crystal, symmetry, case, functional, surface energy [J/m2]
lead tin mercury sulfide (Pb₂Sn₂HgS₅), "Cm, #8", "(010) surface, 6.2 Å thin film", DFT (PBEsol), 0.40